Calculated properties

compound	space group	system	theory	result
β-trigermanium tetranitride	-	neutral Li interstitial (Li_{i}), 28-atom cell, N-rich growth conditions	MACE-MPA-0 (machine-learned potential)	defect formation energy -0.92 eV
AgAu	Pmmn, no. 59	(010) slab, 10.1 Å slab	PBE+D3(BJ)	work function 4.61 eV